{"formula": "4H-SiC", "sg": "P63mc", "case": "Al on Si's site next to Ti on Si's site, 4H polytype, charge -1, on the Si site with 4 C at 1.89 to 1.90 Å and the Si site with 4 C at 1.88 to 1.89 Å, atom: Ti with 4 C at 1.97 to 2.02 Å, part of the defect", "xc": "PBEsol ΔSCF on r²SCAN geometries", "remark": "such values missed their lab check, which had only other elements", "core-level Ti 2p binding-energy shift (relative to Ti on Si's site at charge 0) [eV]": -0.52}
{"formula": "orthorhombic Hf0.5Zr0.5O2 between TiN(111) electrodes with 5.6 more O per nm²", "case": "Ti atom (bonded to 2 N at 2.07 to 2.08 Å, 3 O at 2.11 to 2.58 Å and 1 Cl at 2.35 Å; bonded to the added Cl; in the electrode's outer plane that the polarization points towards) at Cl on N's site (0.9 Å into the electrode from the electrode's outer plane that the polarization points towards) in a stack", "xc": "LAK ΔSCF on r²SCAN geometries", "remark": "atoms' shifts narrowly missed their lab check; one small model of the interface; the oxide has a head-to-head domain wall", "core-level Ti 2p binding-energy shift (relative to the same atom without the defect) [eV]": -0.62}
{"formula": "monoclinic HfO2", "sg": "P21/c", "case": "Ti on Hf's site next to Zr on Hf's site, charge 0, atom: Ti with 7 O at 1.89 to 2.31 Å, part of the defect", "xc": "r²SCAN ΔSCF", "remark": "such values missed their lab check, which had only other elements", "core-level Ti 2p binding-energy shift (relative to Ti on Hf's site at charge 0) [eV]": 0.00, "initial-state part of the Ti 2p shift (relative to Ti on Hf's site at charge 0) [eV]": 0.00, "final-state (screening) part of the Ti 2p shift (relative to Ti on Hf's site at charge 0) [eV]": 0.00}
{"formula": "beta-silicon nitride", "case": "Ti-vacancy pair (Ti_Si–V_N), charge +3, on the N site with 3 Si at 1.73 Å, atom: Ti with 4 N at 1.85 to 2.27 Å, part of the defect", "xc": "r²SCAN ΔSCF", "remark": "such values missed their lab check, which had only other elements; less sure, as charge may have moved towards the hole", "core-level Ti 2p binding-energy shift (relative to Ti on Si's site at charge 0) [eV]": 1.84, "final-state (screening) part of the Ti 2p shift (relative to Ti on Si's site at charge 0) [eV]": -0.36}
{"formula": "hafnon (hafnium silicate)", "case": "P-Ti pair (P_Si–Ti_Hf), charge +1, atom: Ti with 8 O at 2.01 to 2.43 Å, part of the defect", "xc": "PBEsol ΔSCF on r²SCAN geometries", "remark": "such values missed their lab check, which had only other elements", "core-level Ti 2p binding-energy shift (relative to Ti on Hf's site at charge 0) [eV]": 0.40}
{"formula": "TiN(001)/a-SiO2/TiN(001) (+1.7 O/nm²)", "case": "Ti atom (bonded to 5 N at 1.98 to 2.25 Å and 1 Si at 2.98 Å; 2.2 Å from the defect's centre; in the electrode's outer plane) at an O vacancy (2.0 Å into the amorphous SiO2 from the electrode's outer plane) in a stack", "xc": "PBEsol ΔSCF on r²SCAN geometries", "remark": "atoms' shifts narrowly missed their lab check; one small model of the interface", "core-level Ti 2p binding-energy shift (relative to the same atom without the defect) [eV]": -0.14, "initial-state part of the Ti 2p shift (relative to the same atom without the defect) [eV]": -0.15, "final-state (screening) part of the Ti 2p shift (relative to the same atom without the defect) [eV]": 0.01}
{"formula": "amorphous HfO2 film with Ti3AlC(001) top and bottom electrodes", "case": "Ti atom (bonded to 1 H at 1.96 Å, 1 O at 2.04 Å, 1 C at 2.12 Å and 3 Al at 2.73 to 3.21 Å; bonded to the added H; in the electrode's outer plane) at interstitial H (0.9 Å outside the electrode's outer plane) in a stack", "xc": "PBEsol ΔSCF on r²SCAN geometries", "remark": "atoms' shifts narrowly missed their lab check; one small model of the interface; the stack's own moments are left out", "core-level Ti 2p binding-energy shift (relative to the same atom without the defect) [eV]": -0.04, "initial-state part of the Ti 2p shift (relative to the same atom without the defect) [eV]": -0.08, "final-state (screening) part of the Ti 2p shift (relative to the same atom without the defect) [eV]": 0.04}
{"formula": "amorphous Al2O3 between TiN(001) electrodes with 5.2 more O per nm²", "case": "Ti atom (bonded to 5 O at 1.75 to 2.18 Å and 1 N at 2.06 Å; bonded to the added O; 1.9 Å into the amorphous Al2O3 from the electrode's outer plane) at interstitial O (1.7 Å into the amorphous Al2O3 from the electrode's outer plane) in a stack", "xc": "LAK ΔSCF on r²SCAN geometries", "remark": "atoms' shifts narrowly missed their lab check; one small model of the interface; the stack has a lower, rebuilt form; includes a wider rearrangement of the stack; atoms move off their sites; a final state screened by an electron from the metal, up to 1 eV under the poorly screened one", "core-level Ti 2p binding-energy shift (relative to the same atom without the defect) [eV]": 0.46}